First-principles data

RPBE//rev-vdW-DF2 gives N–O bond cleavage in adsorbed NO on Rh(111), leaving N* and O* (remark: not checked against measurements) a reaction energy (each species adsorbed separately) of -0.71 eV. r²SCAN+rVV10 predicts that the reaction [C4H7O]* + MoCl5 → Cl* + [C4H7O]MoCl4* at a full inhibitor layer of butanal (bound by butanal → C4H7O* + ½ H2; 5.9 per nm²), less one molecule per cell, on bare Mo(110) (1.54 nm² cell) (remark: not checked against measurements) has a reaction energy (from the separated reactants to the adsorbed products) of -2.09 eV. rev-vdW-DF2//r²SCAN+rVV10 predicts that the reaction HfCp2Cl2 → Hf(C5H5)2Cl* + Cl* (HfCp2Cl2 = dichlorobis(cyclopentadienyl)hafnium) at a full inhibitor layer of butanethiol (bound by BuSH → C4H9* + S* + ½ H2; 2.7 per nm²), less one molecule per cell, on bare W(110) (1.48 nm² cell) (remark: not checked against measurements; other bonds change too; the inhibitors move aside, over an unknown barrier) has a reaction energy (from the separated reactants to the adsorbed products) of -0.89 eV. r²SCAN on r²SCAN+rVV10 geometries predicts that the reaction Si-F + NH3 → Si-NH2 + HF of one molecule with one Si-F bond in fluorine-doped silicate glass (SiOF) with 7 at% F (Si36F8O68 supercell) (at one 1.58 Å bond picked for a low transition state, with the attacked Si bonded to F at 1.58, O at 1.60, O at 1.61 and O at 1.62 Å, and the leaving F to Si at 1.58 Å, the 2nd of 2 such) (remark: the same calculation in r2SCAN+rVV10 missed its lab check on reaction energies; the glass is a bond-switching model) has a reaction energy (from the free gas and the empty glass, with the by-product removed to the gas, negative if favourable) of 0.82 eV. optB88-vdW//r²SCAN+rVV10 gives the reaction O-H* + HfCp(NMe2)3 → O-Hf(C5H5)(NMe2)2* + HNMe2 (HfCp(NMe2)3 = (cyclopentadienyl)tris(dimethylamido)hafnium) at a full inhibitor layer of acetylacetone (enol) (bound by Hacac + OH* → C5H7O2* + H2O; 3.3 per nm²), less one molecule per cell, on amorphous HfO2 with 6.7 OH/nm² (1.19 nm² surface unit cell) (remark: not checked against measurements; a surface atom is drawn up, over an unknown barrier; one patch of a glass that a learned potential made) a reaction energy (from the separated reactants to the adsorbed products) of -0.26 eV and a reaction energy (from the separated reactants to the separated products) of -0.57 eV. r²SCAN+rVV10//rev-vdW-DF2 predicts that the surface reaction SiCl2F(a) → SiCl2(a) + F(a) on the Si termination of hexagonal MoSi2(10-11) (remark: not checked against measurements) has a reaction energy (each species adsorbed separately) of -0.27 eV. r²SCAN+rVV10//rev-vdW-DF2 gives the reaction cyclo[C(C(C)(CH3))CCHC(CH3)(O)CHCH]* + O* → cyclo[C(C(C)(CH2))CCHC(CH3)(O)CHCH]* + OH* on Ru(10-11) (remark: not checked against measurements) a reaction energy (each species adsorbed separately) of 0.33 eV. ωB97M-V//r²SCAN+rVV10 predicts that the reaction AcOH → OAc* + H* (by O-H scission, opening one of the surface's Si-O bonds; AcOH = acetic acid) on amorphous SiO2 with 4.1 OH per nm² (1.45 nm² cell) (remark: not checked against measurements; one patch of a glass that a learned potential made; the slab has a lower form) has a reaction energy (from the separated reactants to the adsorbed products) of -0.93 eV. rev-vdW-DF2 predicts that CH3NCH* → CH3N* + CH* on Co(0001) (remark: not checked against measurements) has a reaction energy (each species adsorbed separately) of -0.42 eV. RPBE//rev-vdW-DF2 predicts that the bond scission of adsorbed Ir(CH2CHCH2)(CO)3 that gives Ir(CH2CCH2)(CO)3* and H* on iridium (111) (remark: this method puts whole depositions too far uphill; a bond is so stretched that an adsorbate may be little more than its pieces; a ligand is bound by another atom than usual) has a reaction energy (each species adsorbed separately) of -0.18 eV. rev-vdW-DF2 gives the cleavage of chain-like *C6 into 2 *CCC on the Si-terminated (110) facet of Mo3Si (chain-C6: a chain of bare carbon atoms) (remark: not checked against measurements) a reaction energy (each species adsorbed separately) of 0.80 eV. rev-vdW-DF2 on r²SCAN+rVV10 geometries predicts that the reaction Hf-O + HF → Hf-F + H-O of one molecule with one Hf-O bond in amorphous Hf2Si2O5N2 (at one 1.96 Å bond picked for a low product, with the attacked Hf bonded to 6 O, and the leaving O to 2 Hf at an angle of 147° to the bond) (remark: the same calculation in r2SCAN+rVV10 missed its lab check on reaction energies; a learned potential made the glass; other bonds change too; the search is unsure in glasses with a metal; the molecule splits at another bond first; the attacked bond doesn't fully break) has a reaction energy (from the free gas and the empty glass, negative if favourable) of -2.45 eV. rev-vdW-DF2 gives the reaction CH2N* → CH2* + N* on N/Ti-terminated TiN(100) (remark: not checked against measurements) a reaction energy (each species adsorbed separately) of 1.91 eV. RPBE//rev-vdW-DF2 gives NH* + O* → OH* + N* on NiSi2 (111), Si-terminated surface (remark: not checked against measurements) a reaction energy (each species adsorbed separately) of -0.09 eV. optB88-vdW//r²SCAN+rVV10 predicts that the reaction O-H* + Ru(EtCp)2 → O-Ru(EtCp)* + EtCpH (Ru(EtCp)2 = bis(ethylcyclopentadienyl)ruthenium) on amorphous WO3 with 4.1 OH per nm² (a model of tungsten's native oxide) (1.46 nm² cell) (remark: not checked against measurements; one patch of a glass that a learned potential made) has a reaction energy (from the separated reactants to the adsorbed products) of -0.72 eV, a reaction energy (from the separated reactants to the separated products) of 0.65 eV and a desorption energy of the gaseous product of 1.37 eV. rev-vdW-DF2//r²SCAN+rVV10 gives the reaction N-H* + MoO2Cl2 → N-MoO2Cl* + HCl at a full inhibitor layer of 1,2,4-triazole (bound by triazole + NH2* → C2H2N3* + NH3; 3.4 per nm²) on amorphous Si3N4 with 4.3 NH2 and 4.3 NH per nm² (1.16 nm² cell) (remark: not checked against measurements; its edge-sharing tetrahedra may be unusually reactive; one patch of a glass that a learned potential made; other bonds change too; the slab has a lower form) a reaction energy (from the separated reactants to the adsorbed products) of -0.02 eV and a reaction energy (from the separated reactants to the separated products) of 0.75 eV.